First-principles data

[HSE06-D3//r2SCAN+rVV10] Si(OEt)4 adsorbed on α-cristobalite SiO2(101) with 2.4 OSiMe3 and 2.4 OH per nm², non-dissociative adsorption, θ = 0.61 nm⁻² (remark: not checked against measurements; one of several forms of this termination): adsorbate binding energy Eb (more negative = stronger binding) = -0.88 eV